Q: What does PET-MAD-S 1.6+D3(BJ) (machine-learned potential) give for LaAlSeS in Pm (remark: doubtful: the cell and its end members may not have kept one structure)?
A: The energy of mixing from LaAlSe2 and LaAlS2 in the P21/m structure is 13.38 meV/atom.